DFT results

Within r²SCAN+rVV10, orthorhombic LaGeSb (Cmcm, orthorhombic) is found to have a net magnetic moment of 0.00 μB/atom.

hexagonal lanthanum copper phosphide LaCuP (P63/mmc, hexagonal) was studied in r²SCAN+rVV10, where its net magnetic moment equals 0.00 μB/atom.

Within rev-vdW-DF2, orthorhombic zinc beryllium bromide ZnBe2Br6 (Pmm2, orthorhombic) is found to have a net magnetic moment of 0.00 μB/atom.

Within r²SCAN+rVV10, orthorhombic NbOF3 (Cmcm, orthorhombic) is found to have a net magnetic moment of 0.00 μB/atom.